r2SCAN+U predicts that DyMnO3 (space group Pnma) (at 300 K) has a median mean free path Λ of thermal energy carriers of 34 nm, a median v_g (heat carriers) of 2.9 km/s and a median phonon lifetime (heat-carrying modes) of 12 ps.
r²SCAN gives PtScTaO₆ (space group P4₂nm, no. 102) (absolute temperature 600 K) a median mean free path Λ of thermal energy carriers of 41 nm, a median v_g (heat carriers) of 3.1 km/s and a median phonon lifetime (heat-carrying modes) of 11 ps.
r2SCAN+rVV10 predicts that Ge2O3 (space group R-3) (at 600 K) has a median mean free path Λ of thermal energy carriers of 73 nm, a median v_g (heat carriers) of 3.7 km/s and a median phonon lifetime (heat-carrying modes) of 21 ps.
r²SCAN predicts that BaAuF₆ (space group P1̄, no. 2) (absolute temperature 300 K) has a median mean free path Λ of thermal energy carriers of 8.7 nm, a median v_g (heat carriers) of 1.9 km/s and a median phonon lifetime (heat-carrying modes) of 4.4 ps.